Computed values

When Mn<sub>2</sub>Li<sub>2</sub>GeO<sub>5</sub> [Cmc2<sub>1</sub>, No. 36] is calculated with r2SCAN+U, the volumetric mass density is 3.96 g/cc and the energy relative to competing phases is 71 meV atom⁻¹.

When Y<sub>2</sub>BaTe<sub>4</sub> [Pnma, No. 62] (start: r²SCAN) is calculated with G0W0@r2SCAN, the minimum direct G0W0 band gap (r2SCAN starting point) is 1.97 eV and the r2SCAN-based G0W0 direct–fundamental gap difference is 0.00 eV.

When Cu<sub>3</sub>TiP<sub>2</sub> [P2<sub>1</sub>/c, No. 14] is calculated with r2SCAN+rVV10, the volumetric mass density is 6.07 g/cc, the energy relative to competing phases is 38 meV atom⁻¹, the cohesive energy (E<sub>coh</sub>) is 4.54 eV/atom and the density of states at the Fermi energy is 0.22 per eV per atom.

We ran r2SCAN meta-GGA on Bi4TeS5 [P21/m] and found that its atomic volume is 29 Å3/atom.